CuNi2Au3Ag3In6 (R3); r²SCAN; mean density of states in a window of roughly ±0.4 eV centred on EF 0.391 states/eV per atom; mixing enthalpy with respect to P3m1 NiAuAgIn2 and P3m1 CuAuAgIn2 -2.942 meV atom⁻¹
ScW2Al4 (I4/mmm), Sn atom occupying an Al lattice site, 1 in 16; AM05; mean density of states in a window of roughly ±0.4 eV centred on EF 0.478 states/eV per atom
Y6As2Sb3Bi (P-1), Sn atom occupying a Sb lattice site (site 2 of 2), 1 in 12; BEEF-vdW; mean density of states in a window of roughly ±0.4 eV centred on EF 0.205 states/eV per atom
Y2Zn2Pb (P4/mbm); vdW-DF3-opt2; mean density of states in a window of roughly ±0.4 eV centred on EF 0.599 states/eV per atom
HfZr3Se6Te2 (P3m1), S atom occupying a Se lattice site (site 2 of 6), 1 in 24; rVV10; mean density of states in a window of roughly ±0.4 eV centred on EF 0.220 states/eV per atom
vanadium aluminum carbide MAX phase, neutral vanadium-on-Al antisite, 32-atom cell; r²SCAN; mean density of states in a window of roughly ±0.4 eV centred on EF 0.553 states/eV per atom
Ir5RhAl6 (Cmmm); MS-B86bl; mean density of states in a window of roughly ±0.4 eV centred on EF 0.305 states/eV per atom
D019 MoCo3 (P63/mmc), Ge substituting for Co, 1 in 18; DFT-LDA; mean density of states in a window of roughly ±0.4 eV centred on EF 0.980 states/eV per atom; total magnetic moment per cell 0.000 Bohr magnetons; largest atomic spin magnetic moment 0.000 Bohr magnetons
AlB2N2P (P3m1), Si atom occupying a N lattice site (site 2 of 4), 25% Si; MGGAC; mean density of states in a window of roughly ±0.4 eV centred on EF 0.104 states/eV per atom
fluorite-type cobalt disilicide (Fm-3m), Ti atom occupying a Co lattice site, 1 in 8; HSEsol; mean density of states in a window of roughly ±0.4 eV centred on EF 0.203 states/eV per atom
Ba6RhPd2Au (R3), Pt atom occupying a Rh lattice site, 1 in 4; r²SCAN; mean density of states in a window of roughly ±0.4 eV centred on EF 0.593 states/eV per atom
La2Ru3Ni (R-3m), neutral Ru-on-La antisite, 24-atom cell; HSEsol; mean density of states in a window of roughly ±0.4 eV centred on EF 0.626 states/eV per atom
TaMo3Se7Te (P1), Sb atom occupying a Se lattice site (site 1 of 7), 1 in 14; r2SCAN+D3(BJ); mean density of states in a window of roughly ±0.4 eV centred on EF 0.474 states/eV per atom
TiRh2Ni (P4/mmm); r2SCAN+rVV10; mean density of states in a window of roughly ±0.4 eV centred on EF 0.829 states/eV per atom
Nb3Au2 (I4/mmm); rev-vdW-DF2; mean density of states in a window of roughly ±0.4 eV centred on EF 0.669 states/eV per atom
Zr3Co2PdAl3 (P31m), neutral Zr vacancy, 27-atom cell; r²SCAN; mean density of states in a window of roughly ±0.4 eV centred on EF 0.681 states/eV per atom